{"compound": "PmPaSe4", "space_group": "C2/m", "method": "r²SCAN+rVV10", "intralayer electron effective mass [m₀]": 3.3, "electron effective mass for density of states calculations [m₀]": 9.1, "effective density of states for electrons at T = 300 K [cm⁻³]": 6.9e+20, "ΔE to next CB [eV]": 0.01, "hole effective mass m_h* [m₀]": 0.61, "hole mass m_h along the layers [m₀]": 0.53}
{"compound": "C12H20CuN12Na2O18", "space_group": "P-1", "method": "r²SCAN+rVV10", "intralayer electron effective mass [m₀]": 45, "electron effective mass for density of states calculations [m₀]": 9.4, "effective density of states for electrons at T = 300 K [cm⁻³]": 7.3e+20, "energy difference from the first conduction band to the next with the same spin [eV]": 1.91, "exchange splitting between the conduction band minima of the two spin channels [eV]": 1.92, "DOS effective mass m*_DOS (holes) [m₀]": 9.7}